Simulation summary

Within PW91, a (11-20)-oriented hexagonal molybdenum monophosphide surface (film thickness 6.5 Å) is found to have a density of states within about 0.2 eV of the Fermi level of 0.786 states/eV per atom.
Within PBE+D3(BJ), a sheet of Bi2Te3-type In2Te3 (R-3m) (3 layers) (remark: doubtful) is found to have a density of states within about 0.2 eV of the Fermi level of 0.326 states/eV per atom.
Within r²SCAN+D4, a (001)-oriented bcc indium metal surface (film thickness 5.6 Å) (remark: doubtful: the k-mesh, or the interpolation on it, may be too coarse) is found to have a density of states within about 0.2 eV of the Fermi level of 0.529 states/eV per atom.
A (0001)-oriented slab of Al3Ni2 (thickness ≈ 10 Å, Ti substituted for the outermost Al) was studied in PW91, where its density of states within about 0.2 eV of the Fermi level equals 0.533 states/eV per atom.
A (010)-oriented slab of Fe3Co (thickness ≈ 8 Å, indexed as {110} in the underlying cubic cell, Pd substituted for the outermost Co) was studied in rVV10, where its density of states within about 0.2 eV of the Fermi level equals 1.005 states/eV per atom, its spin polarisation near the Fermi level equals -36.74 % and its largest spin moment on one atom equals 2.720 μB.
Within DFT (r2SCAN), FeB-type YNi (remark: doubtful: the k-mesh, or the interpolation on it, may be too coarse) is found to have a density of states within about 0.2 eV of the Fermi level of 0.694 states/eV per atom.
Within DFT (r2SCAN), MnP-type nickel monosilicide (No. 62) is found to have a density of states within about 0.2 eV of the Fermi level of 0.244 states/eV per atom.
Within DFT-LDA, Mn2FeSn (No. 40) is found to have a density of states within about 0.2 eV of the Fermi level of 1.066 states/eV per atom, a spin polarisation near the Fermi level of 5.98 % and a largest spin moment on one atom of 2.470 μB.
A (110)-oriented slab of cobalt monosilicide (≈10-Å-thick layer) was studied in DFT (PBE), where its density of states within about 0.2 eV of the Fermi level equals 0.641 states/eV per atom, its spin polarisation near the Fermi level equals 0.02 % and its largest spin moment on one atom equals 0.602 μB.
Within DFT (PBE), a (010)-oriented NbWSi4 surface (No. 65) (film thickness 8.0 Å) is found to have a density of states within about 0.2 eV of the Fermi level of 0.430 states/eV per atom.
Within DFT (PBE), the (11-20) surface of HfMoN2 (P-6m2) (7.3 Å film) is found to have a density of states within about 0.2 eV of the Fermi level of 0.435 states/eV per atom.
Within DFT (PBEsol), a (010)-oriented Ta4VC5 surface (No. 71) (film thickness 6.6 Å) is found to have a density of states within about 0.2 eV of the Fermi level of 0.384 states/eV per atom.
Within DFT (PBE), a (001)-oriented slab of wolfram (≈14-Å-thick layer) is found to have a density of states within about 0.2 eV of the Fermi level of 0.766 states/eV per atom.
Within DFT (r2SCAN), TaGe2Sb (R3m) is found to have a density of states within about 0.2 eV of the Fermi level of 0.518 states/eV per atom and a mean Fermi velocity of 3.894 10⁵ m/s.
Within DFT (r2SCAN), TaNb2C3 (No. 71) is found to have a density of states within about 0.2 eV of the Fermi level of 0.314 states/eV per atom.
Within revPBE, a (100)-oriented ordered PtGe0.5Si0.5 surface (No. 31) (film thickness 5.4 Å) is found to have a density of states within about 0.2 eV of the Fermi level of 0.425 states/eV per atom.
Within DFT (PBE), a (0001)-oriented hcp metallic silver surface (film thickness 12.1 Å) is found to have a density of states within about 0.2 eV of the Fermi level of 0.297 states/eV per atom.
A 2D slab of BiVSe4 (No. 10) (2L) was studied in PBE+D3(BJ) (remark: doubtful: the cells may differ in a second way, such as a distortion that only some of them made, so their differences needn't come from the stated change), where its density of states within about 0.2 eV of the Fermi level equals 0.332 states/eV per atom.
Within DFT (PBE), the (100) surface of MnAs (Pnma) (5.4 Å film) is found to have a density of states within about 0.2 eV of the Fermi level of 0.663 states/eV per atom, a spin polarisation near the Fermi level of -5.59 % and a largest spin moment on one atom of 3.326 μB.
Within DFT (PBEsol), a (11-20) film of NiSe (about 10 Å thick, with Te for the outermost Se) is found to have a density of states within about 0.2 eV of the Fermi level of 0.532 states/eV per atom.
Within DFT (PBEsol), a (010)-oriented slab of TiIrSi2 (thickness ≈ 9 Å, indices referred to the ordered cell) is found to have a density of states within about 0.2 eV of the Fermi level of 0.701 states/eV per atom.
Within DFT-LDA, a (001)-oriented slab of HfTa2Ge2Si4 (thickness ≈ 13 Å, indices referred to the ordered cell, Ga substituted for the outermost Si) is found to have a density of states within about 0.2 eV of the Fermi level of 0.448 states/eV per atom.
a (100)-oriented ordered Ta0.5Nb0.5C surface (No. 12) (film thickness 9.0 Å) was studied in DFT (PBE) (remark: doubtful), where its density of states within about 0.2 eV of the Fermi level equals 0.348 states/eV per atom.
VTaO4 (No. 65) was studied in DFT (PBE), where its density of states within about 0.2 eV of the Fermi level equals 0.516 states/eV per atom, its spin polarisation near the Fermi level equals 94.57 % and its largest spin moment on one atom equals 1.755 μB.